Simulation summary

HISS predicts that a lead atom occupying a silver lattice site (PbAg) in AgNCO [P2₁/m] (1/8 substitution) has a theoretical maximum bandgap in the neighbourhood of the Fermi energy of 2.085 eV, a theoretical HOMO-LUMO gap of 1.231 eV, a net spin magnetic moment per cell of 1 μ_B and a max. atomic spin moment m_s of 0.205 μ_B.
HSE06 gives Mg₄Cd₄Se₅Te₃ [Pm] a theoretical maximum bandgap in the neighbourhood of the Fermi energy of 1.831 eV and a theoretical HOMO-LUMO gap of 1.831 eV.
HSE06 gives a tin atom occupying a copper lattice site (SnCu) in cuprous oxide (Cu₂O) [Pn3̄m] (1/16 substitution) a theoretical maximum bandgap in the neighbourhood of the Fermi energy of 1.119 eV and a theoretical HOMO-LUMO gap of 0.000 eV. In experiments on undoped Cu2O (Pn-3m), the band gap is 2.1 eV (298 K).
GW (G0W0 from r2SCAN) predicts that gallium(III) telluride (Ga₂Te₃) [I4₁md] has a theoretical maximum bandgap in the neighbourhood of the Fermi energy of 1.895 eV and a theoretical HOMO-LUMO gap of 1.895 eV. When Ga2Te3 (sphalerite, F-43m) is measured, the band gap is 1.35 eV (298 K).
r2SCAN+D3(BJ) gives a silicon atom occupying an arsenic lattice site (SiAs) in SrZrAs₂O₈ [C2/m] (1/6 substitution) a theoretical maximum bandgap in the neighbourhood of the Fermi energy of 3.642 eV and a theoretical HOMO-LUMO gap of 0.863 eV.
HSE06+D3(BJ) predicts that Sn₃PtS₆Se₂ [P3m1] has a theoretical maximum bandgap in the neighbourhood of the Fermi energy of 1.031 eV and a theoretical HOMO-LUMO gap of 1.031 eV.
vdW-DF gives AuAgF₆ [P312] a theoretical maximum bandgap in the neighbourhood of the Fermi energy of 0.643 eV and a theoretical HOMO-LUMO gap of 0.643 eV.
HSE06 gives Cs3MnH5 [I4/mcm] a theoretical maximum bandgap in the neighbourhood of the Fermi energy of 3.301 eV, a theoretical HOMO-LUMO gap of 3.301 eV and a max. atomic spin moment m_s of 3.846 μ_B.
r2SCAN+D3(BJ) gives a neutral sulfur interstitial (Sᵢ) in Sb₆S₂Te₇ [P1̄] (30-atom supercell) a theoretical maximum bandgap in the neighbourhood of the Fermi energy of 0.217 eV and a theoretical HOMO-LUMO gap of 0.217 eV.
AK13 gives B3 zinc oxide a theoretical maximum bandgap in the neighbourhood of the Fermi energy of 1.824 eV and a theoretical HOMO-LUMO gap of 1.824 eV. In experiments on ZnO (F-43m), the band gap is 3.27 eV (zinc blende).
r2SCAN predicts that a neutral cesium interstitial (Csᵢ) in CsMnBiCl₆ [P312] (27-atom supercell) has a theoretical maximum bandgap in the neighbourhood of the Fermi energy of 1.804 eV and a theoretical HOMO-LUMO gap of 1.219 eV.
HISS gives In₂Ga₂STe₅ [Cm] (remark: doubtful) a theoretical maximum bandgap in the neighbourhood of the Fermi energy of 0.911 eV and a theoretical HOMO-LUMO gap of 0.911 eV.
PBEsol+D3 gives an aluminum atom occupying a mercury lattice site (AlHg) in Cd₂HgZnTe₄ [P4̄2m] (1/4 substitution) a theoretical maximum bandgap in the neighbourhood of the Fermi energy of 0.423 eV and a theoretical HOMO-LUMO gap of 0.000 eV.
HSE06 gives a neutral vacancy on the molybdenum sublattice (VMo) (next to 2 S, 2 Se and 2 Te) in a sheet of Mo₂SSe₂Te (36-atom supercell) a theoretical maximum bandgap in the neighbourhood of the Fermi energy of 0.528 eV.
HSE06 gives Sr₂Mg₂Sb₃ [P1̄] a theoretical maximum bandgap in the neighbourhood of the Fermi energy of 0.784 eV and a theoretical HOMO-LUMO gap of 0.784 eV.
rSCAN predicts that SnSi2Ge3 [Pm] has a theoretical maximum bandgap in the neighbourhood of the Fermi energy of 0.318 eV and a theoretical HOMO-LUMO gap of 0.318 eV.